Computed values

According to DFT-r2SCAN, zinc(II) sulfide (space group P3m1) (remark: signs depend on the cell's orientation) has a d15 coefficient of -3.0 pC/N, a d22 coefficient of 0.0 pC/N, a d31 coefficient of -1.0 pC/N and a d33 coefficient of 1.7 pC/N. According to DFT-r2SCAN, ZrMn6Sn6 (space group P6/mmm) has a mean force-constant self-term for Zr of 87 N/m, a mean force-constant self-term for Mn of 101 N/m and a mean force-constant self-term for Sn of 106 N/m. At the r²SCAN+U level, Sr3CaMnO6 (space group R-3c) shows a minimum manganese–oxygen bond distance d_min of 1.95 Å, a minimum calcium–oxygen bond distance d_min of 2.31 Å and a minimum strontium–oxygen bond distance d_min of 2.58 Å. Measurements on ZnSiO3 (amorphous) find a refractive index of 1.65 (at 589 nm). According to DFT-HSE06, monoclinic zinc metasilicate pyroxene has an optical dielectric constant of 2.93, a n of 1.71, a birefringence of 0.045, a reflectivity below the band gap of 0.069 and an electronic dipole polarizability of 5.18 Å³ per formula unit.